SnSiC2 (P3m1), on the lattice of PbSiC2 by PET-MAD-S 1.6 (machine-learned potential) => lowest optical phonon at the zone centre (negative if imaginary) 88.07 cm⁻¹
half-Heusler HfNiSi, +3% biaxial strain in the (001) plane by GGA-PBEsol => lowest optical phonon at the zone centre (negative if imaginary) 224.8 cm⁻¹